Calculated properties

Calculations on a (100) surface slab of Pd₃Pt₂ (roughly 8 Å in thickness, a {211} face of the cubic parent, outermost palladium substituted with zinc) with DFT-PBE yield a density of states within about 0.2 eV of the Fermi level of 1.175 states/eV per atom. Calculations on a (111) surface slab of gold (with a thickness of about 12 Å) with DFT-PBE yield a density of states within about 0.2 eV of the Fermi level of 0.308 states/eV per atom.